Simulation summary

- Fe8Au [Immm], no spin: HSE03 (remark: doubtful: it includes the strain energy of another functional's geometry) E − E_FM (reference started ferromagnetic) 2007 meV per Fe atom
- CaPdO3 [P63mc]: GW (G0W0@r2SCAN) calculated minimum vertical band gap 3.592 eV